Simulation summary

Formula, Symmetry, Case, Theory, Remark, Result, lab value
4H-silicon carbide, -, "S at the Si position, 4H polytype, charge -1, Cs symmetry, atom: the defect's S, with 3 C as neighbours", RPBE at r²SCAN's lattice, -, "Einstein wavenumber ν̃_E in the stiffest direction with the remaining atoms held fixed (supercell of 96 sites, one k-point) 367 cm⁻¹", -
rutile titanium dioxide, "P4_2/mnm, tetragonal", "Au at the Ti position, total magnetization (μB): 0 for q = +1, 1 for q = 0", DD-r²SCAN, one charge is never the lowest (negative U); depends on the cell's size; the host also self-traps holes; a lower state was found; such values missed their lab check, "vertical emission energy for radiative capture of a hole by the defect in charge state 0 0.74 eV; E_opt (vertical), hole photoionization to the valence band from charge +1 2.79 eV", -
O interstitial near the interface of SiO2 and Si0.5Ge0.5(001) strained to Si, -, "0.8 Å from interface 2 inside Si0.5Ge0.5, charge-dependent bonding: 2 Si at 0, 2 Si at -2", TASK, one site in one model; its rebonding leaves an atom further out short of a bond; not converged with the cell's size; its depth differs with its charge; the same calculation in HSE06 missed its lab check, effective correlation energy U for defect charge q = -1 -1.78 eV, -
low quartz (silica), -, "C at the O position next to F at the O position, total magnetization (μB): 0 for q = +1, 1 for q = 0", DFT (r2SCAN), "such barriers missed their lab check, and real ones can be far lower", "classical hole-capture energy barrier from the crossing of the configuration-coordinate curves, initial charge 0 0.02 eV; Marcus barrier for hole capture in charge state 0 0.03 eV", -
β-phase Ga2O3 (010) facet with a hydroxyl layer of 5.8 terminally bound and 5.8 bridge-bonded OH per nm², -, "O atom (bonded to H and C; donating an H bond to O) of intact adsorbed HCOOH, surface coverage 0.73 nm⁻²", HSE06 ΔSCF on r²SCAN+rVV10 geometries, "not checked against measurements; partly dissociated, with a bond stretched by over 18%; at best metastable, as a reacted form is lower", O 1s core-level shift with respect to the O atom bound to H and C in gaseous HCOOH -2.47 eV, -
zinc blende boron nitride, -, "Mg at the B position, charge +1, spin 1, about C3v symmetry, nucleus: N with 4 B at 1.55 to 1.57 Å, 2.37 Å from the atom with the most spin, mean of 3 alike", DD-PBE0 on HSE06 geometries, probably depends on the cell's size, isotropic hyperfine parameter A_iso of ¹⁴N 1.45 MHz; dipolar hyperfine coupling T of ¹⁴N (A∥ = A_iso + 2T) 1.48 MHz; ¹⁴N nuclear quadrupole coupling constant 0.39 MHz; Voronoi atomic spin population ρ 0.047 electrons, -
wurtzite GaN, P63mc, "Mn on Ga's site next to interstitial N, charge 0, spin 5/2, about C1 symmetry, nucleus: Ga with 4 N at 1.85 to 1.92 Å, 3.62 Å from the atom with the most spin", DD-PBE0 on HSE06 geometries, a state with opposed spins is lower; not HSE06's ground state; the isotropic part lacks core polarization, gallium-69 contact hyperfine constant -19.9 MHz; ⁶⁹Ga anisotropic hyperfine parameter b (A∥ = a + 2b) -1.35 MHz, -
amorphous Ta2O5 bearing 4.7 OH groups per square nanometer, -, "surface O atom (bonded to H and Ta, and to Hf of the adsorbate; 1.9 Å below the adsorbate-free surface's top heavy atom) beside intact adsorbed HfCl4, surface coverage 0.79 nm⁻²", r²SCAN ΔSCF on r²SCAN+rVV10 geometries, "its lab check passed, but had no case like this; one small patch, and a learned potential made the glass; the surface is metastable, as it has a lower form", "O 1s binding energy (referenced to the vacuum level of the adsorbate-free surface, calibrated to one measured line) 536.62 eV; O 1s BE shift from the substrate signal 1.39 eV; initial-state O 1s chemical shift referenced to the substrate signal 0.33 eV; final-state component of the O 1s CLS (referenced to the substrate line) 1.06 eV", -
Hf0.5Zr0.5O2 in the polar orthorhombic Pca2_1 structure with S substituted on 1.56% of the anion sites, -, "cell and ions relaxed to zero stress, single Hf16Zr16O63S SQS cell", r²SCAN+rVV10, -, effective coordination number (ECN) of S 3.3; mean bond distance of S to its bonded neighbours 2.439 Å, -
gallium arsenide, -, "O at the As position, total magnetization (μB): 0 for q = +1, 1 for q = 0", DD-r²SCAN, one charge is never the lowest (negative U), (+/0) charge transition level above the VBM 0.98 eV; (+/0) charge transition level below the CBM 0.37 eV, "GaAs (F-43m): defect level below the conduction band = 0.17 eV (for O, donor)"
dissociation of adsorbed HCOOH into adsorbed HCOO and H on Cl-precovered Ru(0001) (5.9 Cl atoms per nm²), -, 1.02 nm² of surface per periodic cell, RPBE//rev-vdW-DF2, -, "activation energy from the adsorbed reactant 0.52 eV; activation energy of the reverse reaction from the separately adsorbed products 0.93 eV; change in apparent activation energy relative to the clean surface, both measured from the gas phase 0.27 eV", -
Ge4SeS3, P-1, "Sn on S's site, an ordered alloy, on the 2i site with 3 Ge neighbours at a mean 2.43 Å", DD-RSH-CAM, a charge may not be stable, (0/-) charge transition level above the VBM 0.90 eV; (0/-) charge transition level below the CBM 0.67 eV; (-/2-) charge transition level above the VBM 0.93 eV; (-/2-) charge transition level below the CBM 0.64 eV, -
molybdenum disilicide, "I4/mmm, tetragonal", "decohesion at a (001) layer of fluorine atoms substituting for silicon, C11b structure, 2.44 F per nm² or 1 per 4 primitive cells of the plane, charge-neutral cell, cleaved between atomic planes 1.33 Å apart, Si-terminated on both sides", DFT (r2SCAN), -, rigid-body separation energy E_sep at a crack opening of 0.25 Å 0.364 J/m^2; rigid-body separation energy E_sep at a crack opening of 0.45 Å 0.926 J/m^2; rigid-body separation energy E_sep at a crack opening of 0.52 Å 1.138 J/m^2; rigid-body separation energy E_sep at a crack opening of 0.65 Å 1.528 J/m^2; rigid-body separation energy E_sep at a crack opening of 0.9 Å 2.218 J/m^2; rigid-body separation energy E_sep at a crack opening of 1.4 Å 3.211 J/m^2, -
substitutional F on the S site in a freestanding puckered GeS monolayer, -, -, hybrid DFT (HSE06), "such sites, shapes and spins missed their lab check", "overall spin moment when the charge is +1 0.0 μ_B; shortest F–Ge bond length, charge state +1 2.01 Å; F Bader charge, charge state +1 -0.80 e; overall spin moment when the charge is 0 1 μ_B; shortest F–Ge bond length, charge state 0 1.80 Å; F Bader charge, charge state 0 -0.79 e", -
monoclinic zirconia, "P2_1/c, monoclinic", "C at the O position next to C at the O position, charge +1, spin 1/2, on the O site with 3 Zr at a mean 2.09 Å and the O site with 3 Zr at a mean 2.09 Å, about C1 symmetry, nucleus: Zr with 6 O at 2.06 to 2.22 Å and 1 C at 2.38 Å, 2.38 Å from the atom with the most spin", r²SCAN on HSE06 geometries, "hardly checked against measurements for such a metal; much of the isotropic part may be the PAW potential's error; the isotropic part is numerically unsure by about 3 MHz; the orbital term is left out, and may be large; the isotropic part lacks core polarization; in a test radical the isotropic part was over 25% off the all-electron value", ⁹¹Zr Fermi contact term A_iso 13.9 MHz, -
adsorbate-free Mo(110), -, "one impact of a neutral 50 eV Ar atom, target at 0 K, bombarded at normal incidence, line of incidence 0.87 Å from Mo in the surface plane and 0.84 Å from Mo 2.1 Å beneath it, depth zero at the highest host atom, negative on the vacuum side", r²SCAN molecular dynamics, "one trajectory, not a mean", lattice kinetic energy of the slab at time 24.2 fs 10.09 eV; lattice kinetic energy of the slab at time 30.9 fs 18.27 eV; lattice kinetic energy of the slab at time 55.4 fs 28.23 eV; lattice kinetic energy of the slab at time 66.4 fs 21.44 eV; lattice kinetic energy of the slab at time 77 fs 22.07 eV; lattice kinetic energy of the slab at time 98 fs 15.69 eV, -